Computed values

At the scalar-relativistic CCSD(T) level, an isolated pair of neutral Cr and Ni atoms (lowest electronic state found, classical scattering by the repulsive part of the potential, by centre-of-mass energy) (remark: not checked against measurements; less sure, as one determinant describes the pair poorly) shows a σm at 100 eV of 3.04 Å², a σm at 300 eV of 1.89 Å², a σm at 1000 eV of 1.02 Å² and a σm at 3000 eV of 0.541 Å².
According to scalar-relativistic MP2, a two-atom system of uncharged Al and Hg in free space (lowest electronic state found, classical scattering by the repulsive part of the potential, by centre-of-mass energy) (remark: not checked against measurements) has a σm at 100 eV of 4.11 Å² and a σm at 300 eV of 2.53 Å².
At the scalar-relativistic MP2 level, an isolated pair of neutral Sc and Re atoms (lowest electronic state found, classical scattering by the repulsive part of the potential, by centre-of-mass energy) (remark: not checked against measurements; less sure, as one determinant describes the pair poorly; far from CCSD(T), as second order isn't enough) shows a σm at 100 eV of 3.94 Å², a σm at 300 eV of 2.58 Å², a σm at 1000 eV of 1.48 Å² and a σm at 3000 eV of 0.788 Å².
At the scalar-relativistic PBE0 level, an isolated pair of neutral O and Si atoms (lowest electronic state found, classical scattering by the repulsive part of the potential, by centre-of-mass energy) (remark: not checked against measurements) shows a σm at 100 eV of 2.03 Å², a σm at 300 eV of 1.06 Å², a σm at 1000 eV of 0.442 Å² and a σm at 3000 eV of 0.174 Å².
At the scalar-relativistic PBE0 level, a two-atom system of uncharged Cd and Hg in free space (lowest electronic state found, classical scattering by the repulsive part of the potential, by centre-of-mass energy) (remark: not checked against measurements) shows a σm at 100 eV of 5.87 Å², a σm at 300 eV of 3.81 Å², a σm at 1000 eV of 2.18 Å² and a σm at 3000 eV of 1.22 Å².
At the scalar-relativistic CCSD(T) level, the Ni–Ni pair (neutral atoms, isolated) (lowest electronic state found, classical scattering by the repulsive part of the potential, by centre-of-mass energy) (remark: not checked against measurements; a point of its curve is missing; less sure, as one determinant describes the pair poorly) shows a σm at 100 eV of 3.25 Å², a σm at 300 eV of 2.03 Å², a σm at 1000 eV of 1.08 Å² and a σm at 3000 eV of 0.572 Å².
At the scalar-relativistic CCSD(T) level, a two-atom system of uncharged Se and Rb in free space (lowest electronic state found, classical scattering by the repulsive part of the potential, by centre-of-mass energy) (remark: not checked against measurements) shows a σm at 100 eV of 4.69 Å², a σm at 300 eV of 2.81 Å², a σm at 1000 eV of 1.47 Å² and a σm at 3000 eV of 0.775 Å².
At the scalar-relativistic r²SCAN level, a two-atom system of uncharged As and Pd in free space (lowest electronic state found, classical scattering by the repulsive part of the potential, by centre-of-mass energy) (remark: not checked against measurements) shows a σm at 100 eV of 4.38 Å², a σm at 300 eV of 2.87 Å², a σm at 1000 eV of 1.57 Å² and a σm at 3000 eV of 0.832 Å².